{"formula": "Ta5WCo4", "sg": "P4/mmm", "case": "pressurized to 3 GPa", "xc": "r²SCAN+rVV10", "density of states within about 0.2 eV of the Fermi level [states/eV per atom]": 1.016}
{"formula": "NiGe", "sg": "C2/m", "xc": "SCAN+rVV10", "density of states within about 0.2 eV of the Fermi level [states/eV per atom]": 0.360, "mean Fermi velocity [10⁵ m/s]": 6.106, "energy relative to the P213 structure [meV/atom]": -27.57}